Computed values

Task: estimate the r2SCAN result for 7.6×10²⁰ cm⁻³ Pb-doped SiC (polytype 3C, F-43m, Si-site dopant fraction 1.56%) (periodic dopants in charge state q = 0, undoped lattice parameters from r2SCAN, w/o SOC) (remark: not checked against measurements).
Answer: CB group velocity divided by that of the pristine host, corrected for supercell folding and taken at the level one electron per impurity atom would reach 0.99, conduction-band unfolding weight at the nominal Fermi energy for one electron per impurity 98 %, Pb contribution to the conduction band at the energy reached by filling it with one electron per dopant 1.3 % and pre-doping CB weight on the replaced atom at E_F for 1 e⁻ per dopant 1.1 %